First-principles data

compound	symmetry	system	method	remark	result
NiSi2	Fm-3m	free-standing 0.76 nm thick (110) film, 4 atomic layers	RPBE on rescaled r2SCAN geometries	-	density of states at the Fermi level 0.380 states/(eV atom)
amorphous SiO2 film surface with an areal OH density of 4.1/nm²	-	dimethylbis(methylcyclopentadienyl)hafnium adsorbed on a full inhibitor layer of (dimethylamino)trimethylsilane (bound by SiMe3(NMe2) + H* → SiC3H9* + C2H7N; 2.8 per nm²), 1.45 nm² cell	ωB97M-V//r2SCAN+rVV10	not checked against measurements; one patch of a glass that a learned potential made; the slab has a lower form	molecular adsorption energy (negative if bound) -0.74 eV
gaseous MoCl(PMe3)2	-	name: chlorobis(trimethylphosphine)molybdenum	r2SCAN-D4//ωB97X-D3(BJ)	-	electronic energy of the sextet relative to the quartet 0.23 eV; electronic energy of the doublet relative to the quartet 0.46 eV
elementary step CH2C(N)N* → CH2CN* + N* at the Ni/Si-terminated (111) surface of NiSi	-	-	rev-vdW-DF2	not checked against measurements	reaction energy (each species adsorbed separately) 0.01 eV
clean m-HfO2(-111)	-	C atom (bonded to H, 2 C and Ru; one of 7 alike) of intact adsorbed Ru(EtCp)2, coverage 0.76 per nm²	HSE06 ΔSCF on r2SCAN+rVV10 geometries	not checked against measurements	core-level C 1s binding-energy shift (relative to C bonded to H, 2 C and Ru in gaseous Ru(EtCp)2, 1.43, 1.43 and 2.18 Å from its heavy neighbours) 0.14 eV
splitting of chemisorbed N(CH3)2 into adsorbed CH3NCH2 and a hydrogen adatom on Si-terminated TaSi2(10-12)	-	-	RPBE//rev-vdW-DF2	not checked against measurements	reaction energy (each species adsorbed separately) 0.33 eV
CFC(O)CCO on the (111) surface of copper	-	-	optB88-vdW//rev-vdW-DF2	the same calculation in rev-vdW-DF2 missed its lab check	formation energy (against H2O(g), CH4(g), HF(g) and H2(g)) 8.50 eV
gaseous PO2F	-	name: fluorodioxophosphorus	ωB97M-V//ωB97X-D3(BJ)	-	O 2p share of the orbital emptied by vertical ionization 93 %; F 2p share of the orbital emptied by vertical ionization 4 %; root-mean-square radius of the orbital emptied by vertical ionization 1.6 Å
H/Si(111) at 1 ML coverage (one H atop each surface Si)	-	band of the Si-H stretch of SiH bonded to three Si (the higher in wavenumber of 2 such; 2 modes per cell) at the reacting site after the step Si-H* + Hf(NEtMe)4 → Si-Hf(NEtMe)3* + HNEtMe, 1.2 nm² cell	rev-vdW-DF2	not checked against measurements; the product may have lower forms	infrared intensity (per cell, field normal to the surface) 18 km/mol
single-layer Ga2Se3 with an α-In2Se3-type structure	-	at -4% biaxial strain, relaxed from a polar start, fourfold metal below and sixfold above	DFT (LDA)	not checked against measurements	lattice constant 3.586 Å; thickness between its outer atomic planes 6.41 Å; height of the middle anion above the metals' mean 0.356 Å; out-of-plane 2D polarization (positive upward) -11.25 pC/m; electrostatic potential step (vacuum above minus below) -1.270 V; mean in-plane 2D stress (positive if tensile) -6.44 N/m
gas-phase dissociative ionization e⁻ + AlH2(OiPr) → AlH2⁺ + OiPr + 2 e⁻	-	-	r2SCAN-D4//ωB97X-D3(BJ)	not checked against measurements	thermochemical threshold energy at 0 K 12.01 eV
am-In2O3	-	O atom (of a hydroxyl; neighbours In at 2.21 Å (which has 5 O), In at 2.22 Å (5 O), In at 2.28 Å (5 O); H at 0.972 Å; 0.97 Å from the defect) at an O vacancy holding two H (charge +2; as one H on metal and a hydroxyl; the missing O was bonded to 4 In; nearest metals In at 2.1 Å, In at 2.5 Å, In at 2.8 Å, In at 2.9 Å and In at 3.5 Å)	DFT (r2SCAN)	not checked against measurements; a learned potential made the glass; without the cell's charged background, about 0.2 eV higher per unit of positive charge; with the core hole its sign may differ	initial-state O 1s binding-energy shift (relative to its element's mean in the defect-free film) 1.77 eV; initial-state O 1s binding-energy shift (relative to the same atom without the defect) 1.81 eV
amorphous Hf2Si2O5N2	-	reaction Si-N + NH3 → Si-NH2 + H-N of one molecule with one Si-N bond, at one 1.72 Å bond picked as typical, with the attacked Si bonded to 2 O and 2 N, and the leaving N to 3 Si at angles of 109° and 128° to the bond	transition-state theory on r2SCAN+rVV10	not checked against measurements; a learned potential made the glass; other bonds change too; the attacked bond doesn't fully break; no tunnelling or back reaction	log10 of the prefactor in s⁻¹ (including the zero-point term, 25 °C) 15.6; log10 of the prefactor in s⁻¹ (including the zero-point term, 400 °C) 14.2; log10 of the prefactor in s⁻¹ (including the zero-point term, 900 °C) 13.9
bare W(110)	-	reaction Ru(tmm)(CO)3 → C7H5O3Ru* + H* (by C-H scission; Ru(tmm)(CO)3 = tricarbonyl(trimethylenemethane)ruthenium) at a full inhibitor layer of butanethiol (bound by BuSH → C4H9* + S* + ½ H2; 2.7 per nm²), less one molecule per cell,, 1.48 nm² cell	optB88-vdW//r2SCAN+rVV10	not checked against measurements; no path to this product was searched; other bonds change too; the inhibitors move aside, over an unknown barrier	reaction energy (from the separated reactants to the adsorbed products) -3.56 eV
the reaction CH3CC(O)CHC* → CH3C* + CCHCO* on Ru(0001)	-	-	harmonic transition-state theory on optB88-vdW//rev-vdW-DF2	the same calculation in rev-vdW-DF2 missed its lab check on barriers	log10 of the forward rate constant in s⁻¹ (200 °C) 9.4; log10 of the forward rate constant in s⁻¹ (300 °C) 10.0; log10 of the forward rate constant in s⁻¹ (400 °C) 10.5; log10 of the backward rate constant in s⁻¹ (300 °C, per site at unit coverages) 2.3
gas-phase reaction SiH3(NEtMe) → SiH2(NEtMe) + H	-	-	PBE0-D3(BJ)	-	Si-H distance to the leaving ligand in the reactant 1.496 Å; total Wiberg-Mayer bond order to the leaving ligand 0.89; relaxed force constant of the bond that breaks 265 N/m; Bader charge on the leaving ligand in the reactant -0.69 e; electronic dissociation energy to unrelaxed fragments 370 kJ/mol